DFT results

(110)-oriented B2 TiCo surface, 8.4 Å film
functional: PBE
mean nearest-neighbour distance: 2.481 angstrom
separation of the film's two opposite outermost atomic planes: 6.408 angstrom
closest atom–atom distance: 2.377 angstrom

Ag3Au (P-6m2, no. 187), neutral vacancy on the Au sublattice (V_Au), 36-atom cell, Ag-rich
functional: PET-MAD-S 1.6 (machine-learned potential)
formation energy E_f: 0.73 eV

MoSi2-type Ti2Zn (I4/mmm), (110) surface, 8.5 Å film
functional: MACE-MPA-0 (machine-learned potential)
E_surf: 1.56 J/m^2

Al6ZnPd (Pmmm, no. 47)
functional: PBE
density of electronic states g(E) within roughly 0.4 eV on either side of the Fermi level: 0.341 states/eV per atom

TaSiC2 (P6_3mc, no. 186), neutral antisite Ta on the Si sublattice (Ta_Si), 32-atom cell
functional: PBEsol
density of electronic states g(E) within roughly 0.4 eV on either side of the Fermi level: 0.331 states/eV per atom

Y2TaNbO8 (C2), neutral O interstitial, 24-atom cell
functional: PBE0@PBE
computed maximum gap around the Fermi energy: 6.064 eV
computed gap between the highest occupied and lowest unoccupied levels: 6.064 eV

(0001)-oriented Fe3Re surface (P6_3/mmc, no. 194), 8.1 Å film
functional: PBEsol
remark: doubtful: it includes the strain energy of another functional's geometry
E_surf: 3.54 J/m^2

(001)-oriented tetragonal scheelite bismuth vanadium tetraoxide surface, 8.7 Å film
functional: r2SCAN
E_surf: 0.52 J/m^2

Ti2CoAl3 (P4mm), (110) surface, 4.1 Å film
functional: PBEsol
computed bandgap: 0.00 eV

Ta3Mo3N4 (P4mm)
functional: PBEsol
lattice parameter along the a axis: 3.018 angstrom
c-axis length: 12.49 angstrom

TaSSe (P6_3mc, no. 186), isolated sheet, 2 layers
functional: LDA
density of electronic states g(E) within roughly 0.2 eV on either side of the Fermi level: 0.783 states/eV per atom

HfPtS2Se2 (Imm2), Al substituting for Hf, 1 in 4
functional: PET-OMAD-S (machine-learned potential)
substitution energy E_sub: 1.82 eV

MoTiW2O8 (Cm, no. 8)
functional: AM05
density of electronic states g(E) within roughly 0.4 eV on either side of the Fermi level: 0.312 states/eV per atom

Sn2GeSi3P6, sheet
functional: PBE0@PBE
remark: doubtful
electron affinity (EA): 3.52 eV

(100)-oriented theta-aluminum(III) oxide surface (C2/m, no. 12), 17.2 Å film
functional: HSE06@PBE
computed direct band gap: 6.420 eV
measured: bulk Al2O3 (α (sapphire), R-3c): band gap = 8.8 eV

CdZn2SeTe2 (P3m1), (11-20) surface, 8.5 Å film
functional: HSE06
E_vac − E_VBM: 5.90 eV

(10-10)-oriented Al3Ni2Ti surface (P-3m1, no. 164), 7.2 Å film
functional: MEAM (force field)
E_surf: 1.26 J/m^2

AlInSe2Te (Cm, no. 8)
functional: LDA
remark: doubtful: it includes the strain energy of another functional's geometry
formation enthalpy: -0.48 eV atom⁻¹

vanadium(IV) oxide (VO2), (100)-cut slab, about 11 Å thick, with S for the outermost O
functional: PBEsol
mean nearest-neighbour distance: 1.901 angstrom
vertical height h between the lowest and highest atoms: 12.18 angstrom
first-neighbor distance from a substitutional site to the film's host atoms: 2.251 angstrom

t-zirconium(IV) oxide, F replacing O (F_O), 1 in 16
functional: RPBE
remark: doubtful: it includes the strain energy of another functional's geometry
substitution energy E_sub: 1.44 eV

ordered Hf0.5Ti0.5Si (P2_1/m, no. 11)
functional: PBE
closest atom–atom distance: 2.423 angstrom

PbLi4Se2I2 (P4/mmm, no. 123), Te replacing I (Te_I) (8-fold site), 1 in 8
functional: LDA
remark: doubtful
net magnetic moment of the simulation cell (spin only): 0.212 μ_B
max. atomic spin moment ms: 0.013 μ_B

AlB2-type tantalum diboride (P6/mmm, no. 191)
functional: rev-vdW-DF2
density of electronic states g(E) within roughly 0.2 eV on either side of the Fermi level: 0.334 states/eV per atom
Fermi velocity averaged over the Fermi surface: 8.737 10⁵ m/s

silver sesquioxide (Ag2O3) (Fdd2, no. 43), neutral vacancy on the Ag sublattice (V_Ag), 30-atom cell
functional: PBEsol
remark: doubtful
max. atomic spin moment ms: 0.851 μ_B

W3Ag2 (Fmmm)
functional: MACE-MPA-0 (machine-learned potential)
cell volume per atom: 16.8 Å³/atom

SnGeTe2 (P4/mmm), neutral Ge vacancy, 32-atom cell, from the pure elements
functional: PET-OMat-S (machine-learned potential)
formation energy E_f: -0.15 eV

potassium ozonide (KO3) (I4/mcm, no. 140), Ba replacing K (Ba_K) (site 2 of 2), 1 in 8
functional: PBE
remark: doubtful
density of electronic states g(E) within roughly 0.4 eV on either side of the Fermi level: 0.652 states/eV per atom

Zr3GeO8 (I-42m, no. 121), Lu replacing Zr (Lu_Zr) (4-fold site), 1 in 6
functional: PBEsol
substitution energy E_sub: 2.43 eV

arsenopyrite-type cobalt diantimonide
functional: PBE
closest atom–atom distance: 2.514 angstrom

ordered Hf0.5Ti0.5Si2 (C2/m, no. 12)
functional: revPBE
density of electronic states g(E) within roughly 0.4 eV on either side of the Fermi level: 0.269 states/eV per atom

NiCoFe (P3m1, no. 156), under +1.5% of biaxial strain in the (0001) plane
functional: PBE
density of electronic states g(E) within roughly 0.4 eV on either side of the Fermi level: 1.219 states/eV per atom
degree of spin polarisation around EF: -65.50 %
max. atomic spin moment ms: 2.576 μ_B

VNbTi2O8 (P1, no. 1)
functional: LDA
remark: doubtful: the moment doesn't fit the electron count, so bands are partly filled on this k-mesh
max. atomic spin moment ms: 1.018 μ_B